| formula | symmetry | system | theory | remark | result | observed |
|---|---|---|---|---|---|---|
| HgZnSSe(110) surface | P222₁ | 12.2 Å thick film | HISS | - | calculated band gap 2.28 eV | - |
| Mn₂CoPtNi₂Al₂ | P-4m2 | Mn-site Fe (FeMn), on 1 of 8 sublattice sites | SevenNet-l3i5 (machine-learned potential) | - | substitutional energy 0.39 eV | - |
| Sr2LuBiO6 | R-3 | Sn substituting for Bi, 1 in 4 | HSE06 hybrid DFT | doubtful: it includes the strain energy of another functional's geometry | substitutional energy -0.15 eV | - |
| RbAmO₂F₂(11-20) surface | R-3m | 4.2 Å thick film | HSE12s | - | electron affinity (EA) 2.28 eV | - |
| BaCoGa6 | P4/mmm | Zn substituting for Ga (next to 5 Ga), 16.7% Zn | r2SCAN meta-GGA | - | DOS within ~0.4 eV of EF 0.548 states/eV per atom | - |
| wurtzite-stannite Cu₂ZnSiSe₄ | - | Se-site Br (BrSe) (site 3 of 3), on 1 of 16 sublattice sites | r2SCAN+D3(BJ)-ATM | - | calculated widest gap in the density of states around EF 0.473 eV; calculated HOMO-LUMO gap 0.000 eV | undoped Cu2ZnSiSe4 (wurtz-stannite, Pmn21): band gap = 2.2 eV (indirect, E parallel to c, extrapolated to 0 K) |
| TaWNb₂Co₆Al₆ | I4mm | - | MS1 | doubtful: it includes the strain energy of another functional's geometry | mixing enthalpy with respect to P4mm TaNbCo₃Al₃ and P4mm WNbCo₃Al₃ -27.87 meV atom⁻¹ | - |
| L12 NbIr₃ | - | - | HSE06 hybrid DFT | - | DOS within ~0.2 eV of EF 0.243 states/eV per atom; ⟨vF⟩ 8.040 10⁵ m/s | - |
| Rh₂SnPb₃ | Fmm2 | - | DFT (PBEsol) | - | DOS within ~0.4 eV of EF 0.521 states/eV per atom; mixing enthalpy with respect to I4/mcm RhSn₂ and I4/mcm RhPb₂ 12.85 meV atom⁻¹ | - |
| ThIrBi | - | (110)-oriented slab, ~7 Å thick, outermost Th replaced by Sc | r2SCAN meta-GGA | - | electron work function 4.00 eV | - |
| Pd3Ni5Ge4 | Pm | Cu substituting for Pd (site 1 of 3), 1 in 6 | DFT (PBEsol) | - | substitutional energy 0.72 eV | - |
| MnCN₂ | R-3m | N-site As (AsN), on 1 of 16 sublattice sites | AK13 | - | net magnetic moment of the simulation cell (spin only) 0.000 μ_B; largest local magnetic moment (spin contribution) 4.586 μ_B | - |